hexagonal BiTiS2 (space group P-6m2, #187), same cell size and shape as TiBiSe2
functional: HSE
remark: without LO-TO splitting
highest-frequency Γ mode without LO–TO splitting: 363 cm-1

rhombohedral Sn3Si7 (space group R3m, #160)
functional: GFN1-xTB (tight binding)
remark: without LO-TO splitting
highest-frequency Γ mode without LO–TO splitting: 494 cm-1

trigonal Zn3MgS2Se2 (space group P3m1, #156)
functional: GGA-PBEsol
remark: without LO-TO splitting
highest-frequency Γ mode without LO–TO splitting: 352 cm-1

tetragonal Ag3Au (space group I4/mmm, #139), -1% isotropic strain within the (001) plane
functional: MACE-MPA-0 (machine-learned potential)
remark: without LO-TO splitting
highest-frequency Γ mode without LO–TO splitting: 144 cm-1